UCa2P2O10 (C2/m) / HISS / volume 13 A^3/atom
Al2CuIr (Cmme), at a pressure of 3 GPa / r2SCAN+SOC / volume 13 A^3/atom
Hf4Nb4Mo (I4/mmm), +1.2% uniaxial strain along [100] / PET-OMAD-S (machine-learned potential) / volume 19 A^3/atom
TaBaO3 (Pm-3m) / OFR2 / volume 14 A^3/atom